Computed values

compound; case; method; result
transition state of the gas-phase protolysis NiCp2 + PH3 → Ni(PH2)Cp + CpH; reaction in the triplet state; ωB97X-D3(BJ); "length of the forming H–C bond 1.35 Å; H–C Mayer bond order (forming bond) 0.48"
transition state for the gas-phase protolysis reaction Sn(CH3)(NH2)3 + NH3 → Sn(NH2)4 + CH4; via the spin-singlet route; ωB97X-D3(BJ); "length of the forming H–C bond 1.51 Å; H–C Mayer bond order (forming bond) 0.45"
transition state of the gas-phase protolysis Ru(C2H5)Cp(CO)2 + HBr → RuCpBr(CO)2 + C2H6; reaction step 1 of 2 on the singlet potential energy surface; ωB97X-D3(BJ); "r(H–C) for the bond made in the reaction 1.42 Å; Mayer bond order (MBO) of the H–C bond created during the reaction 0.30"
product complex of the gas-phase protolysis Rh(EtCp)(CO)2 + CH3OH → Rh(CH3O)(CO)2 + EtCpH; "singlet; EtCpH: 1-ethylcyclopentadiene"; ωB97X-D3(BJ); "r(H–C) for the bond made in the reaction 1.10 Å; Mayer bond order (MBO) of the H–C bond created during the reaction 0.91"
reactant complex of the gas-phase protolysis Pt(CH3)(cod)F + HF → Pt(cod)F2 + CH4; "singlet; cod: 1,5-cyclooctadiene"; ωB97X-D3(BJ); "r(H–C) for the bond made in the reaction 4.18 Å; Mayer bond order (MBO) of the H–C bond created during the reaction 0.00"
transition state for the gas-phase protolysis reaction Ga(C2H5)3 + HBr → Ga(C2H5)2Br + C2H6; via the spin-singlet route; ωB97X-D3(BJ); "length of the forming H–C bond 1.65 Å; H–C Mayer bond order (forming bond) 0.19"
transition state for the gas-phase protolysis reaction Al(CH3)Cl2 + HCl → AlCl3 + CH4; via the spin-singlet route; ωB97X-D3(BJ); "length of the forming H–C bond 1.63 Å; H–C Mayer bond order (forming bond) 0.22"
transition state for the gas-phase protolysis reaction Ta(CH3)2Cl2I + HI → Ta(CH3)Cl2I2 + CH4; via the spin-singlet route; ωB97X-D3(BJ); "length of the forming H–C bond 1.63 Å; H–C Mayer bond order (forming bond) 0.19"
gas-phase protolysis ScCp2Cl + HI → ScCpClI + CpH; -; ωB97X-D3(BJ); "H-C bond length in the second product (bond formed by the reaction) 1.11 Å; Mayer's bond order for the new hydrogen-carbon bond in the second-listed product 0.92"
reactant-side complex (gas-phase protolysis, SiH(CH3)(OH)2 + H2O → SiH(OH)3 + CH4); spin-zero state; ωB97X-D3(BJ); "r(H–C) for the bond made in the reaction 3.38 Å; Mayer bond order (MBO) of the H–C bond created during the reaction 0.00"
the transition state of the gas-phase protolysis YCp3 + N2H4 → Y(NH2NH)Cp2 + CpH; singlet path; ωB97X-D3(BJ); "length of the forming H–C bond 1.31 Å; H–C Mayer bond order (forming bond) 0.57"
the product complex of the gas-phase protolysis Rh(EtCp)(CO)2 + N2H4 → Rh(NH2NH)(CO)2 + EtCpH; "singlet; EtCpH: 1-ethylcyclopentadiene"; ωB97X-D3(BJ); "r(H–C) for the bond made in the reaction 1.11 Å; Mayer bond order (MBO) of the H–C bond created during the reaction 0.91"
the transition state of the gas-phase protolysis Pt(CH3)3Cp + CH3OH → Pt(CH3O)(CH3)3 + CpH; singlet path; ωB97X-D3(BJ); "length of the forming H–C bond 1.21 Å; H–C Mayer bond order (forming bond) 0.68"
transition state of the gas-phase protolysis Pt(CH2CHCH2)2 + CH3C(O)OH → Pt(CH2CHCH2)(CH3C(O)O) + CH3CHCH2; via the spin-singlet route; ωB97X-D3(BJ); "length of the forming H–C bond 1.47 Å; H–C Mayer bond order (forming bond) 0.47"